First-principles data

zirconium beryllium boride (ZrBeB) [I4₁md, tetragonal] was studied in DFT-r2SCAN, where its calculated energy band gap equals 0.0 eV.

Zr₃V₃Ga₈ intermetallic [Immm, orthorhombic] was studied in DFT-r2SCAN, where its enthalpy of formation equals -0.4 eV/atom.

Within r2SCAN+rVV10, Lu2IrSi3 [P6/mmm] is found to have a calculated energy band gap of 0.0 eV.

AlB2-type tungsten diboride [P6/mmm, hexagonal] was studied in r2SCAN, from the optical spectrum, where its ωp,intra equals 9.45 eV.